Compound; Symmetry; Functional; Remark; E − EZB [meV atom⁻¹]
boron monophosphide; P63/mmc; PET-OMat-S (machine-learned potential); -; 1236
monteponite (cadmium monoxide); -; LDA; doubtful: it includes the strain energy of another functional's geometry; -84.42
beryllium telluride; P42/mnm; r2SCAN+rVV10; -; 76.59
rock-salt magnesium selenide; Fm-3m; MACE-MPA-0+D3(BJ) (machine-learned potential); -; -76.43
SiGe; P63/mmc; HSE06; doubtful: it includes the strain energy of another functional's geometry; 446.0
beta-beryllium monoxide; -; PBEsol; -; 12.15
wurtzite AlAs; P63mc; vdW-DF3-opt1; -; 7.17
aluminum monophosphide; P42/mnm; r2SCAN; -; 72.41
wurtzite gallium(III) antimonide; -; RPA@r2SCAN; -; 11.19
rock-salt GaP; Fm-3m; GFN1-xTB (tight binding); -; 353.5
GaAs; P63/mmc; LDA; doubtful: it includes the strain energy of another functional's geometry; 315.9
ZnSe; P42/mnm; Stillinger-Weber (force field); -; 151.9